Q: What does HSE06@PBE give for pyrite-type MgTe2 (110) (Pa-3) (thickness t = 9.9 Å)?
A: The CBM depth below vacuum is 3.60 eV.

Q: What does DFT (r2SCAN) give for Pt2Te (0001) (P63/mmc) (thickness t = 4.3 Å)?
A: The workfunction is 4.97 eV.

Q: What does DFT (PBEsol) give for a gadolinium-for-yttrium substitution in LaYP2 (P4/mmm) (1/8 substitution)?
A: The DOS within ~0.4 eV of E_F is 0.159 states/eV per atom, the spin polarisation near the Fermi level is 0.71 %, the total spin moment m_s of the cell is 6.954 μ_B and the maximum atom-resolved spin moment is 6.970 μ_B.

Task: estimate the DFT (r2SCAN) result for a chromium-for-bismuth substitution (site 1 of 2) in beta-BiTaO4 (1/4 substitution).
Answer: total spin moment m_s of the cell 3 μ_B

Task: estimate the DFT (PBEsol) result for Zr12V11BiC4 (R3m).
Answer: DOS within ~0.4 eV of E_F 1.169 states/eV per atom

Q: What does DFT (r2SCAN) give for Ga6PNAs3Sb (Pm)?
A: The ΔE_mix vs. Pmm2 Ga6P2As3Sb and Pmm2 Ga6N2As3Sb is 14.32 meV atom⁻¹.

Task: estimate the DFT (PBEsol) result for TiAlNb2C4 (C2/m).
Answer: elastic Debye temperature θ_D 824.9 K

Task: estimate the PBEsol+D3(BJ) result for InAlTe3 (P21/c).
Answer: m_h* (harmonic average over directions) 0.679 m_0